Calculated properties

At the r²SCAN level, Re on Ti's site in Pb2ZrTiO6 (R3m) (remark: this charge state isn't settled) shows a shortest Re–O bond length, q = 0 of 2.01 Å, a Re displacement from the ideal lattice site, charge state 0 of 0.09 Å, a shortest Re–O bond length, q = -3 of 2.02 Å and a Re displacement from the ideal lattice site, charge state -3 of 0.09 Å.

At the HSE06 level, rhenium replacing tantalum (ReTa) in ferroelectric LiTaO3 (R3c) shows a shortest Re–O bond length, q = +2 of 1.78 Å, a Re displacement from the ideal lattice site, charge state +2 of 0.04 Å, a shortest Re–O bond length, q = +1 of 1.78 Å, a Re displacement from the ideal lattice site, charge state +1 of 0.04 Å, a shortest Re–O bond length, q = 0 of 1.88 Å and a Re displacement from the ideal lattice site, charge state 0 of 0.06 Å.